Simulation summary

| Crystal | System | Functional | Remark | Number of broken back bonds in the cell |
|---|---|---|---|---|
| hydroxylated α-Al2O3(0001) with 15.3 × 10¹⁴ bridging OH cm⁻² and 4.4 × 10¹⁴ adsorbed HF cm⁻² | 1.37 nm² supercell | r2SCAN+rVV10 | a rebuilt layer, which a real surface needn't reach | 12 |
| hydroxylated monoclinic HfO2(001), with 7.6 bridging OH per nm², after replacing 5.7 OH per nm² by Cl | 1.05 nm² cell | r2SCAN+rVV10 | - | 0.0 |
| initially clean Al(111) after adsorption of 14.5 Br atoms per nm² | 0.83 nm² supercell | r2SCAN+rVV10 | a rebuilt layer, which a real surface needn't reach | 26 |
| monolayer H-terminated Si(110) (one H per top Si atom) after adsorbing 3.2 HF molecules per nm² | 1.25 nm² supercell | r2SCAN+rVV10 | a rebuilt layer, which a real surface needn't reach | 4 |
| initially clean Cu(100) after adsorption of 11.8 N atoms per nm² | 1.01 nm² supercell | r2SCAN+rVV10 | the slab may be too thin | 0.0 |
| (0001) face of α-quartz (SiO2), originally adsorbate-free and capped by Si-O-Si bridges, with 2.8 × 10¹⁴ O atoms/cm² each replaced by 2 F | 1.44 nm² supercell | r2SCAN+rVV10 | a rebuilt layer, which a real surface needn't reach | 1 |